First-principles data

Task: estimate the EAM (force field) result for monoclinic AgAl5Cu2Ni2 (C2/m, monoclinic) (remark: doubtful: it relaxed to a cell whose proportions differ from the given one's by over 8%).
Answer: min. optical phonon freq. at Γ (imag. as negative) 35.62 1/cm

Task: estimate the SCAN result for orthorhombic Ge3NiPd3Ti2 (Amm2, orthorhombic).
Answer: electronic DOS in a window of about ±0.2 eV centered on the Fermi energy 0.863 states/eV per atom

Q: What does r²SCAN give for orthorhombic CoGePtSi (Pmc2_1, orthorhombic)?
A: The atomic volume is 14 Å³ per atom.

Q: What does PBEsol give for trigonal CdPbS3Sn (P3m1, trigonal)?
A: The calculated lowest direct bandgap is 0.362 eV.

Task: estimate the r²SCAN result for cubic Cd3Ni (Pm-3m, cubic).
Answer: bulk modulus K 93 GPa

Task: estimate the HISS result for monoclinic BaGd2S3 (C2/m, monoclinic).
Answer: net spin moment 0.0 μB per atom

Task: estimate the EV93 result for orthorhombic BaCu3O4 (Cmmm, orthorhombic) (remark: doubtful).
Answer: net spin moment 0.1 μB per atom

Task: estimate the r2SCAN+D3(BJ) result for monoclinic C10H8N2 (P2_1/c, monoclinic) (+2% strain applied along the [001] axis) (remark: doubtful).
Answer: directionally averaged hole effective mass (harmonic mean) 3.626 m_0

Q: What does WC give for tetragonal Au3Ni4 (I4/mmm, tetragonal) (ISPIN = 1)?
A: The electronic DOS in a window of about ±0.4 eV centered on the Fermi energy is 1.627 states/eV per atom.

Q: What does r2SCAN+D3(BJ) give for CBrN (P4/nmm)?
A: The atomic volume is 23 Å³ per atom.

Task: estimate the PBEsol result for rhombohedral Hf7O16Pb2 (R-3, rhombohedral) (shear strain of +5.4% between the [1-100] and [0001] directions) (remark: doubtful).
Answer: directionally averaged hole effective mass (harmonic mean) 1.030 m_0

Q: What does r2SCAN+rVV10 give for monoclinic NiO4V (C2/m, monoclinic) (+1.5% strain applied along the [010] axis)?
A: The electronic DOS in a window of about ±0.4 eV centered on the Fermi energy is 0.199 states/eV per atom, the spin polarization near the Fermi level is 95.75 % and the largest on-site spin moment is 0.932 μ_B.

Task: estimate the HSE06 result for tetragonal Br2CaI2Rb2 (I4/mmm, tetragonal).
Answer: calculated bandgap energy 4.9 eV

Q: What does HSE06 give for cubic Cu3In8Ir (Pm-3m, cubic)?
A: The atomic volume is 21 Å³ per atom.

Task: estimate the WC result for trigonal Bi2In4NP (P3m1, trigonal).
Answer: calculated bandgap energy 0.0 eV

Q: What does r²SCAN give for tetragonal Cu3Ti5 (P4/mmm, tetragonal)?
A: The bulk modulus K is 135 GPa.